crystal	symmetry	theory	V/N [Å³/atom]
CeMnTeO6	P-31c, no. 163	r²SCAN+U	13.1
SrAgSn3	I4mm	r²SCAN+rVV10	27.6
Cu8PdB8C31N32	P1, no. 1	r²SCAN	15.6
Na15CuPt8H16F64	C2	r²SCAN	11.3